DFT results

low-density non-crystalline InGaZnO4 (mass density 5.24 g/cm³), O atom (neighbours Ga at 1.87 Å (which has 4 O), Zn at 2.02 Å (3 O), In at 2.06 Å (4 O); 2.64 Å from the defect) at an O vacancy holding one H (charge +1; as H on metal; the missing O was bonded to 2 Ga and 1 Zn; nearest metals Ga at 1.7 Å, Zn at 1.8 Å, Ga at 2.8 Å, Zn at 3.4 Å and Ga at 3.7 Å) by r2SCAN ΔSCF (remark: not checked against measurements; a learned potential made the glass; the structure isn't a minimum in HSE06; includes a lasting rearrangement of the glass; without the cell's charged background, about 0.2 eV higher per unit of positive charge) -> O 1s chemical shift in binding energy, referenced to the average of all O sites in the defect-free film 1.01 eV